Simulation summary

Q: What does WC give for SiAl<sub>7</sub> (No. 123)?
A: The DOS within ~0.2 eV of E<sub>F</sub> is 0.394 states/eV per atom.

Q: What does TPSS give for KCuInS3 (Imm2)?
A: The DOS within ~0.2 eV of E<sub>F</sub> is 0.331 states/eV per atom.